Within r2SCAN+U, Ni37 O38 Pb1 in R-3 is found to have a total magnetic moment per atom of 0.03 Bohr magnetons per atom.